Calculations on amorphous SiO₂/largely crystalline HfO₂ with a layer of Ce oxide with DFT (r2SCAN) (remark: a learned potential made the glass) yield a ΔV_T of -0.481 V, an added thickness of 2.979 Å and an energy relative to the crystalline oxide, normalised per cation of 0.513 eV.

With DFT (r2SCAN), we obtain for the N-terminated diamond(001)–Zr₂Cu interface an areal energy density of the interface of 1.28 J/m².

With r2SCAN+rVV10 with HSE06 band edges, we obtain for BeTe(110) covered by Ge(110) a valence-band offset (film minus the substrate) of 1.11 eV.

Calculations on the In₀.₅₆₂₅Ga₀.₄₃₇₅P/Al₀.₅₆₂₅Ga₀.₄₃₇₅As₀.₇₅P₀.₂₅ interface grown on GaAs(001) with HSE06 with spin–orbit coupling yield a conduction-band offset (second layer minus the first layer) of 0.114 eV, a valence-band offset (first layer minus the second layer) of -0.044 eV, a calculated E_g(first layer) of 1.835 eV and a calculated E_g(second layer) of 1.905 eV.

With r2SCAN+rVV10, we obtain for the FeSe₂(001)/GaSe(0001) [P6₃/mmc] interface an ideal work of separation (W_sep) of 0.26 J/m², a minimum distance across the interface d_min of 3.41 Å and an interface dipole barrier of 0.13 eV.

With DFT (r2SCAN), we obtain for the interface between largely disordered CuHf and amorphous Al₂O₃, with 7 O/nm² at the interface (remark: a learned potential made the glass) a separated-electrode WF of 4.205 eV.

Calculations on Be in place of Ge or Si at the interface of Si0.75Ge0.25 on Si(110) (1.19×10¹⁴ per cm²) with DFT (r2SCAN) (remark: the alloy is an ordered stand-in) yield an energy difference ΔE for Si-site substitution in bulk-like Si, measured from the main interface site of 0.27 eV, an energy change on moving the impurity from the main interface site to a lattice site in the fifth silicon atomic layer of 0.27 eV, an energy at the substitutional site in the third Si atomic layer relative to the main interface site of 0.25 eV, an energy with respect to the main interfacial site when replacing Si in the first atomic layer of silicon of 0.09 eV, an E(Ge site, 1st atomic layer of Si₀.₇₅Ge₀.₂₅) − E(main interface site) of 0.08 eV and an E(Si site, 1st atomic layer of Si₀.₇₅Ge₀.₂₅) − E(main interface site) of 0.04 eV.

Calculations on P63/mmc Sr(0001) on I41/amd WB(001) with r2SCAN+rVV10 yield an ideal work of separation (W_sep) of 2.03 J/m², a minimum distance across the interface d_min of 2.76 Å and a work function of the film minus that of the substrate of -1.92 eV.

Calculations on Nb on diamond(001) with r2SCAN with HSE06 band edges (remark: this method failed its lab check) yield an electron injection barrier of 3.95 eV and a hole injection barrier of 1.35 eV.

With r2SCAN+rVV10 with HSE06 band edges, we obtain for WSe₂(0001) covered by Mg₂GeO₄(111) a valence-band offset (film minus the substrate) of -4.52 eV and a conduction-band offset (film minus the substrate) of -0.69 eV.

Calculations on CuZn(110) on a MoN(10−11) (δ-MoN structure) substrate with r2SCAN+rVV10 yield a separation work of 2.96 J/m², a metal–substrate work of adhesion W_a (not exceeding 2σ_metal) of 2.96 J/m², a contact angle of 33 ° and an interfacial distance of 2.05 Å.

With r2SCAN+rVV10, we obtain for the 1T'-MoTe₂(001)/PtS(100) interface a minimum distance across the interface d_min of 2.70 Å and an interface dipole barrier of -0.31 eV.

With r2SCAN+rVV10, we obtain for the Ag₃PO₄(110)/Y₃Al₅O₁₂(110) interface a minimum distance across the interface d_min of 1.79 Å.

With hybrid DFT (HSE06), we obtain for I-42d ZnSnP2(100) on I-42d ZnSiAs2(100), fit 3 (remark: not checked against measurements) a valence-band offset (film minus the substrate) of -0.20 eV and a conduction-band offset (film minus the substrate) of -0.17 eV.

Calculations on the InAlP₂(001)–Mg interface with r2SCAN with HSE06 band edges (remark: this method failed a lab check: a barrier's change between two contacts on one III–V crystal; this method failed a lab check: a barrier's change between two nitrides or other such compounds on Si or Ge) yield an electron injection barrier of 0.94 eV and a hole injection barrier of 1.29 eV.

Calculations on Ni on α-Ga2O3(0001) with r2SCAN with HSE06 band edges (remark: this method failed its lab check) yield an electron injection barrier of 1.41 eV and a hole injection barrier of 3.21 eV. In the lab, Ni on Ga2O3 (β) shows a Schottky barrier for electrons of 1.1 eV (298 K, Ni/Au contact, ideality factor 1.08).